formula & system & method & remark & result \\
\hline
gaseous BaI & name: barium monoiodide & B2GP-PLYP-D3(BJ)//ωB97X-D3(BJ) & not checked against measurements; the neutral has a lower form; probably a little low, as the bonds to iodine come out too short & electron affinity (vertical) 0.94 eV \\
B1 magnesium oxide & Hf dopant on a Mg site, charge +2 & r²SCAN & - & on-site IFC of Hf (isotropic) 29.2 eV/Å² \\
H on O's site in a stack of amorphous HfO2 between TaN(001) electrodes with 4.8 more O per nm² & 1.9 Å from the electrode's outer plane at interface 1, at a site bonded to 2 Hf + 1 Ta, 8.0×10¹³ per cm² & GGA-PBEsol & one site in one model; the defect moves or rebonds away from this site; only its sign was checked against measurements & electron barrier shift (positive for an increase in effective work function) 0.07 eV \\
AlN (wurtzite), Mg content 4.17% and Sn content 4.17% of cation sites & stress-free, one quasi-random Al44Mg2Sn2N48 cell, single domain & HSE & the same calculation in r2SCAN+rVV10 missed its lab check & piezoelectric tensor component d$_{33}$ 5.7 pm/V; piezoelectric tensor component d$_{31}$ -2.3 pm/V; piezoelectric tensor component d$_{15}$ -2.9 pm/V; effective thin-film piezoelectric constant d33,f, clamped in plane, along c 4.29 pm/V \\